Computed values

| crystal | case | theory | remark | result |
|---|---|---|---|---|
| (111) face of TiN with a full O adlayer, one-third H-capped, occupying the positions of the missing next N layer | surface Ti atom (bonded to 6 N; 3.6 Å below the surface's top heavy atom; one of 12 alike) | r²SCAN ΔSCF on r²SCAN+rVV10 geometries | its lab check passed, but had no case like this; an idealized termination | ΔBE(Ti 2p3/2) vs. the substrate peak -0.12 eV; initial-state term of ΔE_B(Ti 2p3/2) relative to the substrate line -0.13 eV; final-state contribution to the Ti 2p3/2 core-level shift relative to the substrate peak 0.01 eV |
| clean rutile TiO₂(110) surface | surface Ti atom (bonded to 5 O, and to N of the adsorbate; 1.0 Å below the adsorbate-free surface's top heavy atom) beside the adsorbed product of the step Hf(NMe2)4 → Hf(NMe2)3* + NMe2*, adsorbate coverage of 0.87 per nm² | r²SCAN ΔSCF on r²SCAN+rVV10 geometries | its lab check passed, but had no case like this; the product may have lower forms; less sure, as electrons probably drifted into a level that the hole pulls down; less sure for a transition metal in a compound | ΔBE(Ti 2p3/2) vs. the substrate peak -0.51 eV; final-state contribution to the Ti 2p3/2 core-level shift relative to the substrate peak 0.00 eV |
| clean C54 TiSi₂(001) surface | surface Ti atom (bonded to 8 Si, and to In of the adsorbate; 0.1 Å below the adsorbate-free surface's top heavy atom) beside reacted InMe3 (split into C2H6In (on Si and Ti) and CH3 (on Si)), adsorbate coverage of 0.64 per nm² | PBEsol ΔSCF on r²SCAN+rVV10 geometries | its lab check passed, but had no case like this; the thin slab distorts; the surface is metastable, as it has a lower form; other products may be lower | ΔBE(Ti 2p3/2) vs. the substrate peak 0.46 eV |
| adsorbate-free Ru(0001) | Ti atom (bonded to 4 Cl, and to Ru of the surface) of intact adsorbed TiCl4, adsorbate coverage of 0.99 per nm² | r²SCAN ΔSCF on r²SCAN+rVV10 geometries | not checked against measurements; less sure for a transition metal in a compound | Ti 2p3/2 binding energy shift relative to Ti bonded to 4 Cl in gas-phase TiCl₄, with the work function of the adsorbate-free surface added -5.30 eV; titanium 2p3/2 chemical shift (initial-state part, relative to titanium bonded to 4 Cl in TiCl₄ vapour, after adding the work function of the surface without adsorbates) -1.76 eV; screening contribution to the Ti 2p3/2 binding energy shift with respect to Ti bound to 4 Cl in gaseous TiCl₄, with the work function of the adsorbate-free surface added -3.54 eV |
| adsorbate-free Mo(110) | Ti atom (in Cl3Ti; bonded to 3 Cl, and to 3 Mo of the surface) of the adsorbed product of the step TiCl4 → TiCl3* + Cl*, adsorbate coverage of 0.89 per nm² | RPBE ΔSCF on r²SCAN+rVV10 geometries | not checked against measurements; the product may have lower forms; less sure for a transition metal in a compound | Ti 2p3/2 binding energy shift relative to Ti bonded to 4 Cl in gas-phase TiCl₄, with the work function of the adsorbate-free surface added -6.04 eV |
| clean TiC(100) | surface Ti atom (bonded to 6 C; 2.2 Å below the surface's top heavy atom; one of 13 alike) | RPBE ΔSCF on r²SCAN+rVV10 geometries | its lab check passed, but had no case like this | ΔBE(Ti 2p3/2) vs. the substrate peak 0.02 eV |
| amorphous InGaZnO4 with 6.9 OH per nm² | Ti atom (in Cl3Ti; bonded to 3 Cl, and to 2 O of the surface) of the adsorbed product of the step O-H* + TiCl4 → O-TiCl3* + HCl, coverage 0.86 per nm² | HSE06 ΔSCF on r²SCAN+rVV10 geometries | not checked against measurements; one small patch, and a learned potential made the glass; the surface is metastable, as it has a lower form; the product may have lower forms; less sure, as electrons probably drifted into a level that the hole pulls down; less sure for a transition metal in a compound | Ti 2p3/2 core-level shift with respect to Ti bound to 4 Cl atoms in gaseous TiCl₄ -2.08 eV |